| Compound | Symmetry | Method | Result | measured |
|---|---|---|---|---|
| Ca2CuO2Br2 | I4/mmm | r²SCAN | mass density 4.19 g/cc; E_compound − E_competing phases -11 meV atom⁻¹; E_coh per atom 4.51 eV per atom | - |
| Mg2SiS4 | I-4 | PBE | mass density 2.13 g/cc; E_compound − E_competing phases 80 meV atom⁻¹; E_coh per atom 3.89 eV per atom | - |
| FeMnO2 | P-3m1 | r2SCAN+U+rVV10 | mass density 5.63 g/cc; E_compound − E_competing phases 105 meV atom⁻¹ | - |
| Sr3TeS2 | C2/m | r²SCAN | mass density 4.08 g/cc; E_compound − E_competing phases 48 meV atom⁻¹; E_coh per atom 4.54 eV per atom | - |
| GaMg3N3 | P2/m | r²SCAN | mass density 3.61 g/cc; E_compound − E_competing phases 15 meV atom⁻¹; E_coh per atom 4.02 eV per atom | - |
| MnGeTe2 | R-3m | r²SCAN | mass density 6.13 g/cc; E_coh per atom 3.15 eV per atom | - |
| NaVWCl6 | P312 | r2SCAN+U | mass density 3.62 g/cc; E_compound − E_competing phases -5 meV atom⁻¹ | - |
| Ga3PSe3 | C222_1 | r²SCAN | mass density 4.80 g/cc; E_compound − E_competing phases 4 meV atom⁻¹; E_coh per atom 3.43 eV per atom | - |
| CrSbS | P213 | r²SCAN | mass density 5.67 g/cc; E_coh per atom 3.47 eV per atom | - |
| Ti5GeTe2 | I4/mcm | r²SCAN | mass density 6.75 g/cc; E_compound − E_competing phases 52 meV atom⁻¹; E_coh per atom 4.61 eV per atom; density of states at the Fermi level 0.76 per eV per atom | - |
| Ti2FeCoO6 | R3 | PBE | mass density 4.88 g/cc; E_compound − E_competing phases 87 meV atom⁻¹; E_coh per atom 6.08 eV per atom | - |
| rhenium(VII) oxide | C2/m | r2SCAN+rVV10 | mass density 6.77 g/cc; E_coh per atom 5.59 eV per atom | Re2O7 (P212121): density 6.1 g/cm³ (298 K); Re2O7 (rhombic, P212121): cohesive energy 5.2299 eV per atom (0 K) |
| SnCdSr2S4 | Pm | r²SCAN | mass density 4.24 g/cc; E_compound − E_competing phases 75 meV atom⁻¹; E_coh per atom 3.94 eV per atom | - |
| ZrMgLi2O4 | P2/c | r²SCAN | mass density 4.01 g/cc; E_compound − E_competing phases 7 meV atom⁻¹; E_coh per atom 5.69 eV per atom | - |
| AlIn2HTe3S | Cm | r²SCAN | mass density 4.27 g/cc; E_coh per atom 3.02 eV per atom | - |
| VTa4B5 | Cmcm | PBE | mass density 12.57 g/cc; E_compound − E_competing phases 24 meV atom⁻¹; E_coh per atom 7.72 eV per atom; density of states at the Fermi level 0.25 per eV per atom | - |